Computed values

Pt on Si's site next to S on Si's site in diamond cubic Si [Fd-3m] (net spin 0 μB at charge +2 and 1 μB at charge +1) was studied in r2SCAN (remark: such values missed their lab check), where its relaxation energy (charge +2, from the geometry of charge +1) equals 0.09 eV, its Huang Rhys factor (charge +2, from the geometry of charge +1) equals 4.4, its effective phonon energy (charge +2, along the +2/+1 configuration coordinate) equals 22 meV, its relaxation energy (charge +1, from the geometry of charge +2) equals 0.08 eV, its Huang Rhys factor (charge +1, from the geometry of charge +2) equals 3.6 and its effective phonon energy (charge +1, along the +2/+1 configuration coordinate) equals 21 meV.
A substitutional nitrogen impurity at the oxygen site paired with a substitutional hafnium impurity at the yttrium site in cubic Y2O3 [Ia-3] (in its lowest form at each charge) was studied in HSE06 (remark: not checked against measurements), where its relaxation volume (charge 0) equals -5.6 Å³, its slope of the formation energy with tensile biaxial strain in the (001) plane (charge 0, minimum over orientations) equals 42 meV/%, its slope of the formation energy with tensile biaxial strain in the (001) plane (charge 0, maximum over orientations) equals 59 meV/%, its slope of the formation energy with tensile strain under uniaxial stress along [110] (charge 0, minimum over orientations) equals -5 meV/% and its slope of the formation energy with tensile strain under uniaxial stress along [110] (charge 0, maximum over orientations) equals 39 meV/%.
Within rev-vdW-DF2, the elementary step SiH3F* → SiH2F* + H* on the Si-terminated (210) surface of HfSi (cell with b < c < a) (remark: this method missed its lab check) is found to have an activation barrier from the adsorbed reactant of 0.28 eV and an energy of the transition state relative to the gas-phase reactant of -1.13 eV.
A substitutional nitrogen impurity at the carbon site paired with a carbon-on-silicon antisite in 3C-SiC (in its lowest form at each charge) was studied in HSE06 (remark: not checked against measurements), where its transition level above valence band (+1/0) equals 1.75 eV, its pressure coefficient of the transition level's height above the valence band (+1/0) equals 7 meV/GPa and its pressure coefficient of the transition level's depth below the conduction band (+1/0) equals -10 meV/GPa.
Within harmonic transition-state theory on r2SCAN+rVV10//rev-vdW-DF2, the reaction Hf(HI)NI2* → HfNI2* + HI* on Hf/N-terminated HfN(100) (remark: the same calculation in rev-vdW-DF2 missed its lab check on barriers; freeing the products takes more than this barrier; a reactant or product has no intact minimum) is found to have a log10 of the forward rate constant in s⁻¹ (200 °C) of 10.5, a log10 of the forward rate constant in s⁻¹ (300 °C) of 10.9 and a log10 of the forward rate constant in s⁻¹ (400 °C) of 11.1.
Within r2SCAN, V_O + Cl near the Si4O5N2/Si(001) interface (0.3 Å into the amorphous Si4O5N2 from interface 1) (remark: one site in one model; the passivant doesn't stay bonded at the defect; its depth differs with its charge; not checked against measurements) is found to have a binding energy (positive if bound) relative to a free Cl atom (Fermi level at the CBM of Si) of 2.34 eV.
Within HSE06, platinum at a substitutional site in diamond (C) (net spin 2 μB at charge 0 and 3 μB at charge -1, in a metastable form at charge 0) (remark: such energies were too low in their lab check) is found to have a vertical emission energy if radiative (electron capture at charge 0) of 1.41 eV, a vertical photoionization energy (electron release from charge -1) of 1.81 eV, a vertical emission energy if radiative (hole capture at charge -1) of 3.49 eV and a vertical photoionization energy (hole release from charge 0) of 3.89 eV.
Within RPBE//rev-vdW-DF2, the reaction Ir(MeCp)(chd)* → Ir(chd)* + (MeCp)* on Ir(211) precovered with 1.6 (MeCp) per nm² (1.82 nm² cell, chd: 1,3-cyclohexadiene) (remark: an adsorbate's ring lies on the surface, and has nearly left its metal; the reactant is unbound in this method, so this means little; the top lies below the separated reactants or products) is found to have an activation barrier from the adsorbed reactant of -0.49 eV.